Simulation summary

DFT-LDA gives a neutral missing sulfur atom (VS) (site 2 of 2) in rhombohedral Y<sub>8</sub>CSe<sub>3</sub>S<sub>4</sub> [R-3m] (32-atom cell, chemical potentials of the pure elements) (remark: doubtful: it includes the strain energy of another functional's geometry) a formation energy E<sub>f</sub> of 5.11 eV.